{"formula": "orthorhombic ZrZnCu₂Se₄", "sg": "Aem2, orthorhombic", "xc": "DFT-PBEsol", "E_f [eV atom⁻¹]": -0.53}
{"formula": "monoclinic Sn₂AgNi₃Sb", "sg": "Cm, monoclinic", "xc": "DFT-HSE06", "E_f [eV atom⁻¹]": -0.14}
{"formula": "hexagonal Ga₃Ru₂Ti₃", "sg": "P6̄2m, hexagonal", "xc": "DFT-HSE06", "remark": "doubtful: it includes the strain energy of another functional's geometry", "E_f [eV atom⁻¹]": -0.59}
{"formula": "tetragonal ordered Cd₀.₈Zn₀.₂Se", "sg": "I4̄, tetragonal", "xc": "DFT-HSE06", "E_f [eV atom⁻¹]": -0.77}
{"formula": "cubic GaTi₇N₂", "sg": "Fm3̄m, cubic", "xc": "DFT-PBEsol", "E_f [eV atom⁻¹]": -0.96}
{"formula": "triclinic Al₂ZnS₂TeSe", "sg": "P1, triclinic", "xc": "DFT-HSE06", "E_f [eV atom⁻¹]": -0.94}
{"formula": "Hf3ZrS6Se2", "sg": "C2/m", "xc": "vdW-DF", "remark": "doubtful: it includes the strain energy of another functional's geometry", "E_f [eV atom⁻¹]": -1.72}
{"formula": "tetragonal CdAuAgSiSe₄", "sg": "I4̄, tetragonal", "xc": "DFT-HSE06", "E_f [eV atom⁻¹]": -0.40}
{"formula": "trigonal Zn₇PbO₈", "sg": "P3m1, trigonal", "xc": "DFT-r2SCAN", "E_f [eV atom⁻¹]": -1.54}
{"formula": "hexagonal AsS₂", "sg": "P6₃/mmc, hexagonal", "xc": "HSE06+D3(BJ)", "remark": "doubtful: it includes the strain energy of another functional's geometry", "E_f [eV atom⁻¹]": 0.34}
{"formula": "monoclinic NbLaBa₂O₆", "sg": "C2/m, monoclinic", "xc": "SevenNet-0+D3(BJ) (machine-learned potential)", "E_f [eV atom⁻¹]": -3.09}
{"formula": "orthorhombic lead selenide", "sg": "Cmcm, orthorhombic", "xc": "PET-OMAD-S (machine-learned potential)", "remark": "doubtful: it includes the strain energy of another functional's geometry", "E_f [eV atom⁻¹]": -0.49, "experiment": "PbSe (Fm-3m): formation enthalpy = -102.9 kJ/mol, or -0.5332 eV/atom (298 K)"}
{"formula": "orthorhombic Al₄Cu₂Rh", "sg": "Cmmm, orthorhombic", "xc": "MS-PBEl", "remark": "doubtful: it includes the strain energy of another functional's geometry", "E_f [eV atom⁻¹]": -0.54}
{"formula": "cubic Rh₂Nb", "sg": "Fd3̄m, cubic", "xc": "DFT-PBEsol", "E_f [eV atom⁻¹]": -0.18}
{"formula": "monoclinic SnLa₄PTe₂", "sg": "P2/m, monoclinic", "xc": "DFT-HSE06", "E_f [eV atom⁻¹]": -1.64}
{"formula": "rhombohedral SnGeSc₄Se₈", "sg": "R3m, rhombohedral", "xc": "DFT-r2SCAN", "E_f [eV atom⁻¹]": -1.40}
{"formula": "tetragonal GaAl₂P₂As", "sg": "I4mm, tetragonal", "xc": "revTPSS", "E_f [eV atom⁻¹]": -0.22}
{"formula": "cubic HgSn₃S₄", "sg": "P4̄3m, cubic", "xc": "DFT-PBEsol", "E_f [eV atom⁻¹]": -0.12}
{"formula": "orthorhombic RhCo₃Y₂B₄C₂", "sg": "C222, orthorhombic", "xc": "DFT-HSE06", "remark": "doubtful: it includes the strain energy of another functional's geometry", "E_f [eV atom⁻¹]": -0.37}
{"formula": "trigonal Pt₄TaS₇Se₃", "sg": "P3m1, trigonal", "xc": "HSE06+D3(BJ)", "remark": "doubtful: it includes the strain energy of another functional's geometry", "E_f [eV atom⁻¹]": -0.58}
{"formula": "trigonal Pt₂NbSe₃Te₃", "sg": "P3m1, trigonal", "xc": "MACE-MPA-0 (machine-learned potential)", "remark": "doubtful: it includes the strain energy of another functional's geometry", "E_f [eV atom⁻¹]": -0.42}
{"formula": "monoclinic Ni₈SbP₂", "sg": "C2/m, monoclinic", "xc": "optPBE-vdW", "E_f [eV atom⁻¹]": -0.30}
{"formula": "orthorhombic CdAu₂GeSe₂Te₂", "sg": "Fmm2, orthorhombic", "xc": "SCAN", "remark": "doubtful: it includes the strain energy of another functional's geometry", "E_f [eV atom⁻¹]": -0.16}
{"formula": "tetragonal HgAg₂Sc₃", "sg": "P4/mmm, tetragonal", "xc": "PET-OMat-S (machine-learned potential)", "E_f [eV atom⁻¹]": -0.34}